Q: What does vdW-DF2 give for TaTiSiC3 in P3m1?
A: The density of states within about 0.2 eV of the Fermi level is 0.394 states/eV per atom.

Q: What does optB86b-vdW give for YZr2Ni2 in I4/mmm?
A: The density of states within about 0.2 eV of the Fermi level is 0.894 states/eV per atom.

Task: estimate the WC result for Mo5Ta in Cmmm, orthorhombic (pressure: 15 GPa).
Answer: density of states within about 0.2 eV of the Fermi level 0.496 states/eV per atom

Q: What does AM05 give for TiTa2Mo in F-43m?
A: The density of states within about 0.2 eV of the Fermi level is 1.502 states/eV per atom and the mean Fermi velocity is 4.555 10⁵ m/s.